Simulation summary

r2SCAN+rVV10 run on hydroxylated α-Al2O3(0001) (15.3 bridging OH/nm²), band of the bend of OH bonded to two Al and Ru (the lower in wavenumber of 2 such; one mode per cell) at the reacting site after the step Ru(dmbd)(CO)3 → Ru(dmbd)(CO)2* + CO (dmbd = 2,3-dimethylbutadiene), 1.4 nm² cell (remark: such values missed their lab check in r2SCAN+rVV10; the product may have lower forms) finished: harmonic wavenumber = 870 cm-1